DFT results

Task: estimate the r²SCAN result for B2 Fe1 Nb1 (Pnma).
Answer: incompressibility 227 GPa